| Compound | Symmetry | System | Method | Remark | Result |
|---|---|---|---|---|---|
| Si(100)-(2×1) with H-Si-Si-H surface dimers (one H per dimer atom) | - | MoO2Cl2 adsorbed on a full inhibitor layer of butylphosphonic acid (bound by BuPO3H2 + H* → PC4H10O3* + H2; 5.1 per nm²), cell footprint 1.18 nm² | r²SCAN+rVV10 | - | minimum Mo(molecule)–H(inhibitor) distance 3.12 Å; z-position of the precursor Mo relative to the top heavy atom of the undisturbed layer 1.7 Å |
| a-Al₂O₃-coated MoS₂ monolayer | - | Al atom (bonded to 6 O at 1.83 to 1.97 Å; 5.9 Å into the amorphous Al2O3 from the interface) in a stack | PBEsol ΔSCF on HSE06+D3(BJ) geometries | atoms' shifts narrowly missed their lab check; one small model of the interface; the frozen core made Al's shifts 12% off in test molecules | Al 2p chemical shift from the average binding energy in the bulk-like region of the amorphous Al₂O₃ -0.38 eV; initial-state (IS) term of the Al 2p core-level shift (CLS) with the mean line inside the amorphous Al₂O₃ taken as zero -0.35 eV; total minus initial-state Al 2p core-level shift (both relative to the mean line inside the amorphous Al₂O₃) -0.03 eV |
| the reaction Co(EtCp)2* + H* → Co(EtCp)* + EtCpH* on Al/Co-terminated CoAl(110) | - | EtCpH: 1-ethylcyclopentadiene | RPBE//rev-vdW-DF2 | DFT didn't follow the whole path | activation energy relative to the separately adsorbed reactants 1.22 eV |
| adsorbed Al(CH₃) on Al-terminated Al₃Ti(110) | - | - | rev-vdW-DF2 | - | total net Bader charge summed over the adsorbate atoms -0.06 e; work function shift on adsorption at 1 adsorbate per 1.4 nm² -0.13 eV; largest harmonic frequency of the adsorbed species 3016 cm-1 |
| ferroelectric lithium tantalate | - | ruthenium on the lithium site | r²SCAN with HSE06 band edges + a polaron self-interaction correction | less sure for a partly filled d or f shell; a charge may not be stable; the host's gap is unsure | (+1/0) level relative to the valence band maximum 4.57 eV; (+1/0) level's depth below the conduction band minimum 0.87 eV |
| CaNiGe2 | Cmcm | r2SCAN structure, axes c < a < b | r2SCAN | - | G/A (ballistic) across (111) 0.599 ×10¹⁵ S/m² |
| surface-hydroxylated m-HfO₂(1̄11) (2.3 OH_t and 2.3 OH_br per nm²) | - | Hf atom (in Br3Hf; bonded to 3 Br, and to 3 O of the surface) of the adsorbed product of the step O-H* + HfBr4 → O-HfBr3* + HBr, areal coverage of 0.76 per square nanometer | HSE06 ΔSCF on r²SCAN+rVV10 geometries | its lab check passed, but had no case like this; its calibration, in a metal, may not carry over; the product may have lower forms; less sure for a transition metal in a compound | Hf 4f7/2 BE (vs. E_vac of the adsorbate-free surface, one-point calibration to experiment) 21.86 eV |
| β-Si₃N₄(0001) with NH₂ and NH coverages of 6.0 and 6.0 nm⁻² | - | band of the symmetric N-H stretch of weakly hydrogen-bonded NH2 bonded to Si (2 modes per cell) at the reacting site before the step N-H* + SiMe2(NMe2)2 → N-SiMe2(NMe2)* + HNMe2, cell covering 1.5 square nanometres | rev-vdW-DF2 | - | average length of the bonds undergoing the stretching vibration 1.021 Å |
| Ir deposition on an Ir(211) substrate by thermal ALD with sequential exposures to Ir(CH₂CHCH₂)₃ and then HCOOH | - | doses: 10 Pa for 2 s then 100 Pa for 10 s, with 5 s purges | a mean-field microkinetic model on r²SCAN+rVV10//rev-vdW-DF2 (worse than guessing on published processes) | this model missed its lab check; every site acts as a step edge in the model; the precursor already loosens a ligand as it lands; the model has no sink for the precursor's carbon, so any that stays limits growth; unlimited, CVD-like growth from an endless supply of gas, with solid C favoured; may be a numerical spike | net Ir GPC at 300 °C 1.3 atoms/nm² |
| bixbyite indium sesquioxide | - | zinc on the indium site, charge 0, spin 1/2, on the In site with 6 O at a mean 2.19 Å, about C2 symmetry, nucleus: In with 6 O at 2.17 to 2.22 Å, 2.22 Å from the atom with the most spin, mean of 2 alike | DD-PBE0 on HSE06 geometries | a lower, rearranged state exists; the isotropic part lacks core polarization | A_iso(¹¹⁵In) -66.7 MHz; ¹¹⁵In anisotropic HF coupling A_aniso (A∥ = A_iso + 2A_aniso) -0.82 MHz |
| ZrB₂ (zirconium diboride) | P6/mmm | AlB₂-type, (101̄0)[1̄21̄0] shear, other stress components relaxed | r2SCAN | - | deformation energy (1.4% strain in shear) 1.6 meV/atom; deformation energy (3.5% strain in shear) 10.2 meV/atom; deformation energy (7% strain in shear) 40.5 meV/atom; deformation energy (10.5% strain in shear) 89.7 meV/atom; deformation energy (14% strain in shear) 154.9 meV/atom; deformation energy (17.5% strain in shear) 228.6 meV/atom |
| reaction Al(CH3CH(CH2)CH3)2(Cp)* → Al(CH3CH(CH2)CH3)2* + (Cp)* on Al-terminated Al3Ta(110) | - | - | harmonic transition-state theory on rev-vdW-DF2 | this method missed its lab check on barriers; the barrier may be too low, as DFT didn't follow the whole path | log10 of the forward rate constant in s⁻¹ at 200 °C 11.5; log10 of the forward rate constant in s⁻¹ at 300 °C 11.7; log10 of the forward rate constant in s⁻¹ at 400 °C 11.9; log10 of the backward rate constant in site⁻¹ s⁻¹ at 300 °C and unit coverages 4.6; log₁₀ of the surface reaction probability per collision from the gas phase at 300 °C 0.0 |
| gas-phase dissociation TiF2(NMe2) → TiF2 + NMe2 | - | - | CCSD(T)//ωB97X-D3(BJ) | not checked against measurements | bond dissociation energy at 0 K 3.92 eV |
| wurtzite AlN with In on 8.33% of the cation sites, with the dopants filling adjacent basal planes in turn | - | stress-free, Al44In4N48 cell | r2SCAN | the same calculation in r2SCAN+rVV10 missed its lab check | electromechanical coupling coefficient k_t² 5.7 % |
| (La, Ta) co-doped monoclinic HfO₂ (P21/c) with 3.12% La and 3.12% Ta on the cation sites | - | zero pressure, one Hf₃₀LaTaO₆₄ SQS | r²SCAN+rVV10 | not checked against measurements | average high-frequency dielectric constant ε∞ 4.62 |
| surface reaction NH₃_ads + O_ads → NH₂_ads + OH_ads on Ru/Si-terminated CsCl-structure RuSi(110) | - | - | optB88-vdW//rev-vdW-DF2 | not checked against measurements | ΔE of reaction with adsorbates at infinite separation 0.35 eV |
| electron-induced dipolar dissociation of gaseous InF₂Cl into F⁻ and InFCl⁺ | - | - | r²SCAN-D4//ωB97X-D3(BJ) | not checked against measurements | reaction threshold energy from thermochemistry at 0 K 9.69 eV |
| loss of one N atom from adsorbed CCN to the Al/Ir-terminated IrAl(110) surface, leaving C2* and N* | - | - | harmonic transition-state theory on rev-vdW-DF2 | this method missed its lab check on barriers | log10 of the forward rate constant in s⁻¹ at 200 °C -8.8; log10 of the forward rate constant in s⁻¹ at 300 °C -5.2; log10 of the forward rate constant in s⁻¹ at 400 °C -2.7; log10 of the backward rate constant in site⁻¹ s⁻¹ at 300 °C and unit coverages -5.6 |
| Ti2CN | I41/amd | Si migration by the interstitial mechanism, an ordered alloy | HSE06 on r²SCAN geometries | not checked against measurements; a hybrid on so coarse a k-mesh is unreliable in a metal | activation energy for migration in the [100] direction 1.32 eV |
| outward transport of hydrogen atoms at the NiSi₂ (111) facet terminated by silicon | - | 2.0 H atoms/nm², from the most stable subsurface site within 2.58 Å of the surface to the most stable surface site, tunneling neglected | RPBE + harmonic transition-state theory on rescaled rev-vdW-DF2 geometries and vibrations | not checked against measurements | log10 of the rate coefficient in 1/s at 200 °C 10.7; log10 of the rate coefficient in 1/s at 300 °C 11.1; log10 of the rate coefficient in 1/s at 400 °C 11.5 |
| surface reaction CH₃CH₂I_ads → CH₂CH₂I_ads + H_ads on Ru(0001) with 5.9 × 10¹⁴ cm⁻² of preadsorbed CH₃ | - | 1.02 nm² of surface per periodic cell | optB88-vdW//rev-vdW-DF2 | the same calculation in rev-vdW-DF2 missed its lab check on clean surfaces' barriers; the saddle is mainly another motion than the bond's breaking; the clean surface's value is doubtful; further bonds break past the saddle; the top lies below the separated reactants or products | ETS(covered) − ETS(clean), both relative to the gas phase 0.24 eV |
| OH-terminated α-cristobalite SiO₂(101) bearing 4.9 single Si–OH groups per square nanometer | - | C atom (in C6H18HfMgN3O; bonded to 3 H and N; one of 6 alike) of the adsorbed product of the step Mg-O-H* + Hf(NMe2)4 → Mg-O-Hf(NMe2)3* + HNMe2 (earlier: MgCp2 binds at O-H and loses Cp as CpH, then H2O replaces the grafted group's Cp with OH, releasing CpH), areal coverage of 0.61 per square nanometer | r²SCAN ΔSCF on r²SCAN+rVV10 geometries | its lab check passed, but had no case like this; the product may have lower forms | C 1s BE (vs. E_vac of the adsorbate-free surface, one-point calibration to experiment) 291.43 eV |
| BPSG (Si₂₈B₆P₄O₇₅ model, Si:B:P = 14:3:2) | - | reaction B-O + HCl → B-Cl + H-O of one molecule with one B-O bond, one site chosen for a low-lying TS, bond length 1.37 Å, attacked B neighbors: 3 O, leaving O neighbors: 1 B + 1 Si, B–O–Si angle: 127° | rev-vdW-DF2 on r²SCAN+rVV10 geometries | the same calculation in r2SCAN+rVV10 missed its lab check on reaction energies; the glass is a bond-switching model; the attacked bond doesn't fully break | reaction energy relative to the gas-phase molecule and the pristine glass (negative = exothermic) 0.13 eV |
| amorphous GaZnO_x (Ga/Zn = 5/1) | - | O atom (bonded to 3 Ga at 1.81 to 1.95 Å), melt-quench model no. 2, without defects | r²SCAN with semicore states | such values missed their lab check; a learned potential made the glass | ¹⁷O quadrupole coupling constant (C_Q) 4.10 MHz |
| Lu,Ta-codoped polar orthorhombic ZrO₂ (Pca2₁) with 12.5% Lu and 12.5% Ta on the cation sites | - | no applied stress, Zr₂₄Lu₄Ta₄O₆₄ quasirandom supercell (one configuration), homogeneous reversal via polar-spacer layer interchange | LDA | not checked against measurements | total energy change on polarization reversal with the dopant configuration frozen -3.9 meV per formula unit; Ps along c (ΔP/2) 56.5 μC/cm² |
| amorphous Al2O3 with 7.2 OH per nm² | - | reaction O-H* + SiMe3(OMe) → O-SiMe3* + MeOH (SiMe3(OMe) = methoxytrimethylsilane), 1.11 nm² cell, gas at 10 Pa | transition-state theory on ωB97M-V//r²SCAN+rVV10 | not checked against measurements; one patch of a glass that a learned potential made; the slab has a lower form | Ea for desorption of the gaseous product (Arrhenius, 250 °C) 0.71 eV; common logarithm of k_des in s⁻¹ for the volatile product at 250 °C 11.1 |
| gas-phase dissociative ionization e⁻ + InMe2(OSiMe3) → InMe2 + OSiMe3⁺ (rearranged) + 2 e⁻ | - | - | ωB97M-V//ωB97X-D3(BJ) | not checked against measurements | reaction threshold energy from thermochemistry at 0 K 10.16 eV |
| amorphous SiOCN with 11% H (modelled as Si40O40N18C10H14) | - | reaction Si-C + HF → Si-F + H-C of one molecule with one Si-C bond, at one 1.84 Å bond picked for a low transition state, with the attacked Si bonded to 2 O, 1 N and 1 C, and the leaving C to 4 Si at angles of 96°, 103° and 119° to the bond | r²SCAN+rVV10 | the glass is a bond-switching model; other bonds change too; the highest of 2 saddles; the H passes by way of another atom; a higher saddle may lie on the way | ΔE_ZPE at the TS (vs. free gas + empty glass) 0.07 eV |
| gas-phase reaction MgCp2(thf) → MgCp2 + THF | - | thf: tetrahydrofuran | ωB97M(2)//PBE0-D3(BJ) | not checked against measurements | bond dissociation energy at 298 K (as an enthalpy) 30.3 kJ mol⁻¹ |
| unsupported 8-cation-layer Hf₀.₅Zr₀.₅O₂ (110) slab cleaved from the tetragonal P42/nmc phase | - | 3.6 x 3.6 x 5.2 Å reference cell for hkl, interleaved Hf and Zr planes, uncovered surfaces | r²SCAN+rVV10 | not checked against measurements; it may have no barrier to the lower form; only metastable | mean cation–anion bond length in cation layer 1 (numbered from the surface, average of the two faces) 2.063 Å; mean cation–anion bond length in cation layer 2 (numbered from the surface, average of the two faces) 2.127 Å; mean cation–anion bond length in cation layer 3 (numbered from the surface, average of the two faces) 2.142 Å; mean cation–anion bond length in cation layer 4 (numbered from the surface, average of the two faces) 2.144 Å |
| defect-free O site near the all-amorphous interface of HfO₂ on In₂O₃ | - | 2.6 Å into the amorphous In2O3 from interface 2, total charge +1, reaction: O-H → H on another O, sought towards the channel's middle | HSE06 | one path at one site in one model; an end point may not be fully relaxed; may include a change elsewhere in the stack; not checked against measurements | forward energy barrier 0.09 eV |
| HCOOH/(2×1)-O/W(110) with half a monolayer of threefold-site O | - | intact molecule, surface coverage 0.88 nm^-2 | r²SCAN+rVV10 | at best metastable, as a reacted form is lower in r2SCAN+rVV10 | q_ads (Bader, net) -0.92 e; work function change upon adsorption -0.30 eV |